Compound & Space group & System & Method & Result \\
\hline
Ta₄Nb₄Ru & R3 & spin-orbit: if heavy & Eliashberg theory (on r²SCAN's linear response, with PBEsol's spin-orbit correction) & isotropic Eliashberg Tc 2.4 K; anisotropic Eliashberg Tc with the r2SCAN functional (incl. SOC correction, if any) 2.5 K; electron-phonon coupling parameter λel-ph 0.59; α²F-weighted log-average phonon energy from r2SCAN, including any correction for SOC 15.3 meV; Sommerfeld coefficient γ (r2SCAN, SOC-corrected where applicable) 30.71 mJ/(mol K²); intrinsic London penetration depth from r²SCAN, with any correction for spin-orbit coupling 49 nm \\
MoAlSi & P3212 & - & isotropic Eliashberg theory in r²SCAN & isotropic Eliashberg Tc 0.5 K \\
Zr₂SiN & P6₃/mmc & - & isotropic Eliashberg theory in r²SCAN & isotropic Eliashberg Tc 6.4 K \\
YZr4Ru5 & P4/mmm & - & isotropic Eliashberg theory in r²SCAN & isotropic Eliashberg Tc 0.0 K \\
Ba₃GaGe₃ & Imm2 & - & isotropic Eliashberg theory in r²SCAN & isotropic Eliashberg Tc 2.1 K \\
NaSc2S3 & C2/m & spin-orbit: if heavy & isotropic Eliashberg theory in r²SCAN & isotropic Eliashberg Tc 0.0 K \\
inverse perovskite La₃InN & - & - & isotropic Eliashberg theory in r²SCAN & isotropic Eliashberg Tc 0.0 K \\
ScZr₄N₄ & I4/m & - & isotropic Eliashberg theory in r²SCAN & isotropic Eliashberg Tc 10.7 K \\
Sc₃SbSe₂ & C2/c & - & isotropic Eliashberg theory in r²SCAN & isotropic Eliashberg Tc 0.9 K \\
ordered Ti₂Ga₀.₅Al₂.₅ & P4/m & - & isotropic Eliashberg theory in r²SCAN & isotropic Eliashberg Tc 0.0 K \\
Zr₄AlN₂ & Cmcm & - & isotropic Eliashberg theory in r²SCAN & isotropic Eliashberg Tc 0.4 K \\
Sc₂MgGa₂ & P4/mbm & - & isotropic Eliashberg theory in r²SCAN & isotropic Eliashberg Tc 0.4 K \\
HfTcB₂ & Pnma & - & isotropic Eliashberg theory in r²SCAN & isotropic Eliashberg Tc 1.0 K \\
Hf₂TaB₆ & P6/mmm & spin-orbit: if heavy & Eliashberg theory (on r²SCAN's linear response, with PBEsol's spin-orbit correction) & isotropic Eliashberg Tc 0.2 K; anisotropic Eliashberg Tc with the r2SCAN functional (incl. SOC correction, if any) 0.2 K; electron-phonon coupling parameter λel-ph 0.35; α²F-weighted log-average phonon energy from r2SCAN, including any correction for SOC 36.0 meV; Sommerfeld coefficient γ (r2SCAN, SOC-corrected where applicable) 5.27 mJ/(mol K²); intrinsic London penetration depth 34 nm \\
Sr₂Pd₄As₃ & I-4m2 & - & isotropic Eliashberg theory in PBEsol & isotropic Eliashberg Tc 0.4 K \\
Zr₂Ni₂Pd & P4/mbm & - & isotropic Eliashberg theory in r²SCAN & isotropic Eliashberg Tc 0.3 K \\
MgZr₄C₃ & R-3m & - & isotropic Eliashberg theory in r²SCAN & isotropic Eliashberg Tc 0.0 K \\
Sm₂TcAl₃ & P6₃/mmc & - & isotropic Eliashberg theory in r²SCAN & isotropic Eliashberg Tc 0.0 K \\
Ca3Al2Ge2 & Immm & - & isotropic Eliashberg theory in r²SCAN & isotropic Eliashberg Tc 0.0 K \\
Ti₃PN & Cmcm & - & isotropic Eliashberg theory in r²SCAN & isotropic Eliashberg Tc 0.0 K \\
CaRhBe & P4/nmm & - & isotropic Eliashberg theory in r²SCAN & isotropic Eliashberg Tc 0.0 K \\
HfTiN & Pmn2₁ & - & isotropic Eliashberg theory in r²SCAN & isotropic Eliashberg Tc 1.0 K \\
TiNb₃C₄ & Cmmm & - & isotropic Eliashberg theory in r²SCAN & isotropic Eliashberg Tc 11.0 K \\
Ti₅ON₄ & Immm & - & isotropic Eliashberg theory in r²SCAN & isotropic Eliashberg Tc 24.1 K \\